Simulation summary

AlCuLi [Imma, No. 74], (011) facet by r²SCAN -> work function Φ 3.3 eV
LaRu2SnN [Cmcm], (110) surface by r²SCAN -> work function Φ 2.7 eV
La3Ge2 [R-3, No. 148], (10-10) facet by r²SCAN -> work function Φ 2.9 eV
ScPd [Pm-3m], (221) surface by r²SCAN -> work function Φ 3.4 eV
Hf2C [P-3m1, No. 164], (0001) facet by r²SCAN -> work function Φ 4.7 eV
InBaGeF [P4/nmm, No. 129], (100) facet by r2SCAN+rVV10 -> work function Φ 3.2 eV
Ni2Co [Cmcm, No. 63], (001) facet by r²SCAN -> work function Φ 5.0 eV
Au22Cu6K7 [C2/m, No. 12], (001) facet by r²SCAN -> work function Φ 1.5 eV